DFT-HSE06 run on zinc-blende GaP in F-43m, P on Ga's site, charge +1, spin 1/2, about C3v symmetry, nucleus: P with 1 P at 2.25 Å and 3 Ga at 2.39 to 2.43 Å, 3.92 Å from the atom with the most spin, mean of 3 alike (remark: the isotropic part lacks core polarization) finished: isotropic ³¹P hyperfine coupling a = 47.2 MHz, axial ³¹P hyperfine coupling b (A∥ = a + 2b) = 16.6 MHz
HSE06 ΔSCF on r2SCAN+rVV10 geometries run on clean GaN(101̄0) slab, N atom (bonded to H and 2 C, and to Ga of the surface; donating an H bond to N) of intact adsorbed HNMe2, adsorbed at an areal density of 1.01/nm² (remark: not checked against measurements) finished: core-level N 1s binding-energy shift (relative to N bonded to H and 2 C in gaseous HNMe2) = 0.48 eV
r2SCAN+rVV10 run on pyridine adsorbed on bare tetragonal SrTiO3(001), TiO2-ended, molecular adsorption, coverage 0.83 nm⁻² (remark: the real surface's reconstruction is left out) finished: shortest bond from adsorbate N to surface Ti = 2.20 Å
RPBE//r2SCAN+rVV10 run on O-adsorbed Nb(110) (θ = 13.0 O/nm², initially adsorbate-free surface), removal of one surface atom as NbO2(g), surface unit cell of 0.92 nm² (remark: not checked against measurements; an upper bound) finished: removal energy (at the easiest site found, with any ligands taken from the surface) = 5.91 eV
binary-encounter-Bethe (BEB) theory on Hartree-Fock orbitals with an ωB97M-V threshold run on gaseous Rh(thd)(CO)2, name: dicarbonyl(2,2,6,6-tetramethyl-3,5-heptanedionato)rhodium (remark: not checked against measurements) finished: total electron-impact ionization cross section at 10 eV = 0.387 Å²
r2SCAN+rVV10 run on (101) surface of α-cristobalite SiO₂ with a single-silanol density of 4.9 nm⁻², etch step (*O)3SiCl + HCl(g) + H2O(g) → (*O)2SiCl2 + *OH + H2O(g) (HCl breaking the Si-O back bond, with H2O as the proton's relay), 1.63 nm² supercell finished: length of the new Si-Cl bond in the product = 2.05 Å, length of the new O-H bond in the product = 0.96 Å
r2SCAN+rVV10 run on (0001) face of beta-Si₃N₄ carrying 6.0 NH₂ sites and 6.0 NH sites per nm², band of the scissor of NH2 bonded to Si (mixed with the scissor of NH2 bonded to Hf; scissor of NH2 bonded to Hf and Si; 4 modes per cell) at the reacting site after the step N-HfCl(NH2)2* + NH3 → N-Hf(NH2)3* + HCl (earlier: HfCl4 binds at N-H and loses Cl as HCl, then NH3 replaces the grafted group's Cl with NH2, releasing HCl (twice)), 1.5 nm² supercell (remark: such values missed their lab check in r2SCAN+rVV10; the product may have lower forms) finished: harmonic wavenumber (intensity-weighted mean) = 1575 cm-1, harmonic wavenumber with D in place of H = 1170 cm-1
harmonic transition-state theory on rev-vdW-DF2 run on reaction CO2* → CO* + O* on Si-terminated tetragonal MoSi2(112) precovered with 9.7 CO per nm², 1.24 nm² surface supercell (remark: this method missed its lab check on clean surfaces' barriers; the surface itself rearranges; the layer rearranges into a lower form than its reference; an adsorbed state may be short-lived; the layer has a lower arrangement that the search missed; the layer rearranges into a higher form than its reference, and a lower one may exist; may include a further rebuilding of the surface; the products may have a lower form, or attract; may be too fast, as any rise to the separated fragments isn't counted) finished: log10 of the backward rate constant in s⁻¹ (300 °C, per site at unit coverages) = 13.1
DFT-HSE06 run on monoclinic hafnia in P2₁/c, no. 14, In_Hf–Ti_Hf pair, lowest-energy structure taken separately for each charge (remark: the pair may not be bound; the supercell may bias an open shell's anisotropy; its two charges lie on unlike sites or axes; not checked against measurements) finished: transition level above the valence band top at a hydrostatic volume change of -1.5% (-2/-3) = 5.597 eV, transition level above the valence band top at a hydrostatic volume change of +1.5% (-2/-3) = 5.384 eV, transition level above the valence band top at -2% biaxial strain in the (001) plane (-2/-3) = 5.757 eV, transition level above the valence band top at +2% biaxial strain in the (001) plane (-2/-3) = 5.229 eV, transition level above the valence band top at -1% strain under uniaxial stress along [100] (-2/-3) = 5.564 eV, transition level above the valence band top at +1% strain under uniaxial stress along [100] (-2/-3) = 5.403 eV
TASK run on As substituting for Ga near the pseudomorphic In₀.₅Ga₀.₅As/InP(001) interface, d = 5.2 Å from interface 1 into In₀.₅Ga₀.₅As, NN: 4 As (remark: one site in one model; the same calculation in HSE06 missed its lab check) finished: transition level above valence band of In0.5Ga0.5As (+2/+1) = 0.13 eV, transition level above valence band of In0.5Ga0.5As (+1/0) = 0.45 eV
DFT-HSE06 run on rutile SnO2 in P42/mnm, N on O's site next to Zn on Sn's site, in its lowest form at each charge (remark: the supercell may bias an open shell's anisotropy; not checked against measurements) finished: slope of the formation energy with tensile biaxial strain in the (001) plane (charge 0) = 17 meV/%, slope of the formation energy with tensile strain under uniaxial stress along [100] (charge 0, minimum over orientations) = -36 meV/%, slope of the formation energy with tensile strain under uniaxial stress along [100] (charge 0, maximum over orientations) = 43 meV/%
PBEsol on r2SCAN geometries run on Al₃Ni₂ in P3̄m1, no. 164, K diffusion via vacancies, substituting for Al, as a complex with a vacant Al site (remark: not checked against measurements; an upper bound; activation energies built on it missed their lab check) finished: migration barrier (within the (001) plane) = 3.40 eV, upper bound on the migration barrier (in all three dimensions) = 4.04 eV
DFT-r2SCAN run on ruthenium aluminide (RuAl) in Pm3̄m, no. 221, interstitial C paired with interstitial N, CsCl type structure, 108-site supercell, 2.38 Å apart, sharing 1 host neighbour, C beside 2 Al and 4 Ru, N beside 2 Al and 2 Ru finished: change in the relaxation volume on pairing = 0.5 Å³, largest displacement of a host atom = 0.50 Å, Bader charge of C = -1.41 e, shortest C-Al distance = 1.91 Å, Bader charge of N = -1.61 e, shortest N-Al distance = 1.80 Å
DD-PBE0 on HSE06 geometries run on α-Al2O3 in R-3c, interstitial Ru, charge +3, spin 1/2, about C1 symmetry, nucleus: O with 3 Al at 1.86 to 2.11 Å and 1 Ru at 1.93 Å, 1.93 Å from the atom with the most spin finished: isotropic ¹⁷O hyperfine coupling a = -5.09 MHz, axial ¹⁷O hyperfine coupling b (A∥ = a + 2b) = -10.3 MHz, quadrupole coupling eQVzz/h of ¹⁷O = -3.40 MHz, net spin on the atom (in its Voronoi cell) = 0.054 electrons
binary-encounter-Bethe (BEB) theory on G0W0 levels//ωB97X-D3(BJ) run on gaseous pyrazine (remark: not checked against measurements) finished: total electron-impact ionization cross section at 70 eV = 12.3 Å², total electron-impact ionization cross section at 100 eV = 12.1 Å², total electron-impact ionization cross section at 200 eV = 9.79 Å², total electron-impact ionization cross section at 500 eV = 5.83 Å², total electron-impact ionization cross section at 1000 eV = 3.55 Å²
HSE06 ΔSCF on r2SCAN geometries run on a-InGaZnO₄ (low density, 5.53 g/cc), In atom (with a share of the trapped electrons; neighbours O at 2.22, 2.23 and 2.26 Å; H at 1.82 Å; nearest metal In at 2.84 Å; 1.82 Å from the defect) at an O vacancy with one H 2.5 Å away (charge -1; as H on metal; the missing O was bonded to 4 In; the metals nearest to the vacant site are In at 1.9 Å, In at 2.0 Å, In at 2.5 Å, In at 2.7 Å and Ga at 3.6 Å) (remark: not checked against measurements; a learned potential made the glass; metals trap two of the electrons, and in HSE06 such forms are almost never as stable as charge +1; includes a lasting rearrangement of the glass; without the cell's charged background, about 0.2 eV higher per unit of positive charge) finished: core-level In 3d binding-energy shift (relative to its element's mean in the defect-free film) = -0.28 eV
ωB97X-D3(BJ) run on gaseous WF5(NiPr2)⁻, doublet, anion of: (diisopropylamido)pentafluorotungsten finished: Hirshfeld charge on the W atom = 0.68 e, least positive Hirshfeld charge on one F atom = -0.34 e, most positive Hirshfeld charge on one F atom = -0.25 e, Hirshfeld charge on the diisopropylamido ligand = -0.30 e, Hirshfeld spin population on the W atom = 0.79, lowest Hirshfeld spin population on one F atom = 0.02
DFT-r2SCAN run on an extra P atom in amorphous Ni50Ta50, relaxed from the largest voids, mean over sites (remark: this method missed its lab check; a learned potential made the glass; single hops understate the barrier to diffusion) finished: barrier of the easiest single hop = 1.23 eV
DFT-r2SCAN run on Ti substituting for Sc at the Σ11 (113)[11̄0] symmetric tilt grain boundary of L1₂ Al₃Sc, with 0.9 solute atoms per square nanometre (remark: not checked against measurements) finished: segregation energy from the same sort of site in bulk Al3Sc (negative if bound) (most stable site) = -0.18 eV
r2SCAN on HSE06 geometries run on beta-gallium(III) oxide, Al_Ga–Ti_Ga pair, charge 0, spin 1/2, on the Ga site with 6 O at a mean 2.00 Å and the Ga site with 6 O at a mean 2.00 Å, about C1 symmetry, nucleus: Ga with 4 O at 1.83 to 1.86 Å, 3.46 Å from the atom with the most spin finished: quadrupole coupling eQVzz/h of ⁶⁹Ga = 14.7 MHz, net spin on the atom (in its Voronoi cell) = 0.000 electrons
r2SCAN+rVV10//rev-vdW-DF2 run on H₂O* + F* → HF* + OH* on Rh(111) predosed to 11.9 F per nm², 1.01 nm² surface supercell (remark: not checked against measurements; an adsorbed state may be short-lived; the slab's lower magnetic state isn't used) finished: reaction energy (each species adsorbed separately) = -0.14 eV
LAK on r2SCAN geometries run on non-crystalline In-Ga oxide of metal composition In:Ga = 1:5, Ga atom (bonded to 5 O; 3.66 Å from the defect) at an O vacancy (charge 0; the missing O was bonded to 3 Ga; nearest metals Ga at 1.5 Å, Ga at 1.5 Å, Ga at 3.4 Å, Ga at 3.7 Å and Ga at 3.7 Å) (remark: such values missed their lab check; a learned potential made the glass; includes a lasting rearrangement of the glass; the sign means little, as η is near 1) finished: quadrupole coupling C_Q of ⁷¹Ga = 19.8 MHz
DFT-r2SCAN run on amorphous In-Ga oxide (In:Ga = 2:1), In atom (bonded to 5 O at 2.06 to 2.22 Å), defect-free, quenched sample 5 (remark: such values missed their lab check, which had only other elements; a learned potential made the glass) finished: quadrupole coupling C_Q of ¹¹⁵In = 161 MHz, field-gradient asymmetry η = 0.55
HSE06-D3(BJ)//r2SCAN+rVV10 run on hydroxylated bixbyite Y2O3(111), with 3.1 bridging OH per nm², etch step *Y + *OH + HF(g) + H2O(g) → *Y-F + H2O(g) + H2O(g) (HF turning OH into H2O, with H2O as the proton's relay), 1.94 nm² cell (remark: not checked against measurements; a higher saddle may lie on the way; a lower path may exist) finished: overall barrier (largest rise from any state to a later one, desorption included) = 1.86 eV
r2SCAN with a full core hole run on amorphous indium gallium zinc oxide with an atomic ratio of In:Ga:Zn = 2:1:3, O atom (neighbours Zn at 2.01 Å (which has 4 O), Zn at 2.09 Å (5 O), In at 2.16 Å (6 O), In at 2.30 Å (6 O)), defect-free, melt-quenched sample 1, broadened by 1 eV, energy scale aligned to the experimental peak of ZnO (remark: such values missed their lab check; a learned potential made the glass) finished: onset of the O K-edge absorption (where the cross-section reaches 0.25 Mb) = 531.81 eV, centroid of the O K-edge absorption (over 528 to 548 eV) = 537.91 eV, peak energy of the O K-edge absorption (1st of 2 peaks) = 534.0 eV, peak energy of the O K-edge absorption (2nd of 2 peaks) = 537.6 eV
r2SCAN+rVV10 run on non-crystalline GeSe, reaction Ge-Ge + CH3OH → Ge-OCH3 + H-Ge of one molecule with one Ge-Ge bond, reactants, molecule in place by a typical 2.47 Å Ge–Ge bond, attacked Ge bonded to 2 Se and 2 Ge, the Ge that leaves bonded to 2 Se and 2 Ge at 91°, 102° and 151° to the bond (remark: a learned potential made the glass) finished: distance from the attacked Ge to the leaving Ge = 2.47 Å, distance from the attacked Ge to the molecule's O = 6.00 Å, distance from the molecule's O to the transferred H = 0.99 Å, distance from the leaving Ge to the transferred H = 6.63 Å
r2SCAN+rVV10 run on a shorted capacitor of wurtzite ZnO (0001) between N-ended HfN(111) electrodes, 8 cation planes thick, rock-salt HfN strained to fit the film, abrupt single-domain model, planes counted from the interface that the polarization points away from (remark: not checked against measurements; an electrode reconstructed) finished: mean cation Bader charge in cation plane 7 = 1.27 e, mean cation Bader charge in cation plane 8 = 1.24 e
PBEsol ΔSCF on HSE06 geometries run on ZrO₂/SiO₂ on a (001)-oriented silicon substrate, O atom (bonded to 2 Si at 1.64 to 1.66 Å with an angle of 142°; 3.2 Å from the defect's centre; at the Si/SiO2 interface at the channel's upper face) at interstitial H (charge -1; 2.8 Å into the amorphous SiO2 from the Si/SiO2 interface at the channel's upper face) in a stack (remark: atoms' shifts narrowly missed their lab check; one small model of the interface; atoms move off their sites) finished: core-level O 1s binding-energy shift (relative to the same atom without the defect) = -0.07 eV, initial-state part of the O 1s shift (relative to the same atom without the defect) = -0.08 eV, final-state (screening) part of the O 1s shift (relative to the same atom without the defect) = 0.01 eV
r2SCAN+rVV10 run on a free-standing (01-11) film of 6 cation layers cut from hexagonal (P-3m1) La2O3, indexed on a 3.9 × 3.9 × 6.1 Å cell, 2×1 cell, with 3 × (O replaced by 2 F) on each face per 55 Å² cell (remark: not checked against measurements) finished: surface energy (mean of both faces, relative to the crystal and free HF and H2O at 0 K) = -1.61 J/m2, energy relative to the bulk hexagonal (P-3m1) phase and free HF and H2O at 0 K = -459.6 meV per cation, energy change from the bare film (per O replaced by 2 F, taking up HF and giving off H2O, negative if favorable) = -2.900 eV, magnitude of the difference between its faces' vacuum levels = 0.00 eV, change in ionisation energy from the bare film (from the bulk band edge, mean of both faces) = 1.28 eV
r2SCAN+rVV10 run on MoO₂Cl₂ on the unhydrogenated diamond(100) (2×1) surface with symmetric C–C dimers, molecular adsorption, coverage 0.99 nm⁻² (remark: partly dissociated, with a bond stretched by over 18%) finished: net Bader charge on the adsorbate = -0.37 e, vacuum level shift on adsorption = 0.24 eV
DD-PBE0 on HSE06 geometries run on bixbyite In2O3 in Ia-3, Ga on In's site next to Mo on In's site, charge +2, spin 1/2, on the In site with 6 O at a mean 2.19 Å and the In site with 6 O at a mean 2.19 Å, about C1 symmetry, nucleus: O with 1 Mo at 1.94 Å and 3 In at 2.25 to 2.36 Å, 1.94 Å from the atom with the most spin finished: isotropic ¹⁷O hyperfine coupling a = -2.75 MHz, axial ¹⁷O hyperfine coupling b (A∥ = a + 2b) = -7.52 MHz, quadrupole coupling eQVzz/h of ¹⁷O = 2.13 MHz, net spin on the atom (in its Voronoi cell) = 0.047 electrons
RPBE//r2SCAN+rVV10 run on F-terminated Si(111) with one F per top-layer Si atom, etch step (*Si)SiF3 + Br(g) → *Si• + SiBrF3(g) (Br• breaking the last Si-Si back bond; once the site has reacted with 2 F2), surface unit cell of 1.15 nm² (remark: r2SCAN+rVV10 missed its lab check on barriers; an adsorbed atom starts beneath the surface; semilocal DFT tends to lower or remove radicals' barriers; without the halogen atom's spin-orbit coupling) finished: transition-state energy (relative to the separated reactants) = 0.46 eV